DFT results

A neutral Pt vacancy (next to 6 Al and 3 Hf) in HfPtAl (P31m) (27-atom cell) was studied in TPSS, where its density of states within about 0.4 eV of the Fermi energy equals 0.483 states/eV per atom.

Ag substituting for In in Mg6PtIn2 (P31m) (1 in 12) was studied in r²SCAN, where its density of states within about 0.4 eV of the Fermi energy equals 0.329 states/eV per atom.